crystal; space group; theory; wire-grid extinction ratio (ER) at λ = 193 nm [dB]; transmission of the wire grid at 193 nm [%]
La5Zn2O2; Ima2; Meep, on r2SCAN+rVV10; 11.7; 24
SrAlGeH; P3m1; Meep, on r2SCAN with the gap of HSE06; 11.9; 28